Computed values

Task: estimate the DFT-HSE06 result for CsVOBrCl3 in P1 (-2% biaxial strain in the (100) plane).
Answer: calculated bandgap energy 2.1 eV

Task: estimate the DFT-HSE06 result for orthorhombic PdNiV$_{4}$ in Cmmm ((001) in-plane biaxial strain of -1.5%).
Answer: volume per atom 13 Å^3/atom

Task: estimate the WC result for Sn2SrBaN4 in I-4, tetragonal (remark: doubtful: it includes the strain energy of another functional's geometry).
Answer: excess enthalpy over a mechanical mixture of I$\bar{4}$2d BaSnN$_{2}$ and I$\bar{4}$2d SrSnN$_{2}$ 9.995 meV per atom

Task: estimate the DFT-PBEsol result for trigonal Mo$_{2}$Ta$_{3}$Nb$_{4}$ in P$\bar{3}$m1.
Answer: lowest zone-center optical phonon frequency (negative if imaginary) 84.50 cm-1, ρ$_{ab}$ (phonon-limited, 300 K) 15.19 μΩ·cm, phonon contribution to the c-axis resistivity at room temperature 16.52 μΩ·cm, electron-phonon mass enhancement parameter λ 0.705 and electron mean free path (EMFP) at room temperature 4.486 nm